Compound & System & Method & Remark & Thermochemical threshold energy at 0 K [eV] \\
\hline
gas-phase dissociative electron attachment e⁻ + Si(NH2)(OMe)3 → Si(NH2)(OMe)2 + OCH3⁻ & - & ωB97M-V//ωB97X-D3(BJ) & not checked against measurements & 3.86 \\
the gas-phase ion-pair formation e⁻ + SnCl4(NCMe) → SnCl3(NCMe)⁺ + Cl⁻ + e⁻ & NCMe: acetonitrile & ωB97M-V//ωB97X-D3(BJ) & not checked against measurements & 6.57 \\